compound & space group & system & theory & remark & result \\
\hline
calcium magnesium nitride (Ca3Mg45N32) & R3 & - & r²SCANh & - & net magnetic moment 0.00 μB per atom \\
D022 NbPd3(112) surface & - & - & RPBE & - & adsorption energy of H by RPBE -0.37 eV \\
rhodium iridium tantalum telluride (RhIrTa2Te4) & P-1 & - & r²SCAN+rVV10 & - & volume 24.2 Å³ per atom \\
Mg11BeSnSi11As24(110) surface & P1 & - & DFT-r2SCAN & - & surface energy 0.82 J/m² \\
K8Zn4Ge4O15(O2) & P21 & - & DFT-HSE06 & - & calculated band gap 4.56 eV \\
intermetallic LiIrIn2 & Fm-3m & - & DFT-r2SCAN & - & shear modulus 43 GPa; Young's modulus 114 GPa \\
Li3CuAl4Si8O24 & P2 & - & DFT-r2SCAN & - & volume 9.8 Å³ per atom \\
Ba3SnSi3Se & Pnma & - & DFT-HSE06 & - & calculated least direct gap 1.62 eV; calculated band gap with spin-orbit coupling 1.44 eV \\
TlCa7YCu7F32 & P2 & - & r²SCAN+U & the magnetic order is undecided & net magnetic moment 0.02 μB per atom \\
Sr4Cu(PO4)3 & I-42d & - & DFT-r2SCAN & - & shear modulus 43 GPa; Young's modulus 107 GPa \\
La2NF & Fd-3m & - & DFT-r2SCAN & - & density 7.08 g/cm³; cohesive energy 5.65 eV/atom; states at Fermi level 0.394 per eV per atom \\
magnesium beryllium telluride (MgBeTe2) & Pna2_1 & carriers: holes & DFT-HSE06 & - & hole mass in HSE06, in the lightest direction 0.43 mₑ; hole mass in HSE06, in the heaviest direction 0.94 mₑ; assured density-of-states mass of the holes in HSE06 0.60 mₑ; complexity factor of the holes in HSE06 0.9; assured complexity factor of the holes in HSE06 0.9; least vertical distance from the holes' band to the next, near its edge, in HSE06 0.03 eV \\
Ba3(O2)4 & Pmma & - & DFT-r2SCAN & - & volume 18.0 Å³ per atom \\
copper aluminum antimonide (Cu24Al7Sb) & Imm2 & (211) face & DFT-r2SCAN & - & surface energy 1.48 J/m² \\
Ti2CoAl3 & P63/mmc & (20-21) surface & DFT-r2SCAN & - & surface energy 1.86 J/m² \\
lithium titanium tantalum nitride (LiTiTa2N4) & P-3m1 & - & DFT-r2SCAN & - & volume 10.1 Å³ per atom \\